rhombohedral Sc3ZnN (10-10) surface in R-3c, 3.5 Å thick film by DFT (r2SCAN) → calculated band-gap energy 0.0 eV
monoclinic SrY3Pd4 in Cm by MS0 → calculated band-gap energy 0.0 eV
trigonal PdNiIn3 (10-10) surface in P-3m1, 11.5 Å thick film by DFT (PBEsol) → calculated band-gap energy 0.0 eV
monoclinic K2CaSn2S4 in C2/m by TM → calculated band-gap energy 1.2 eV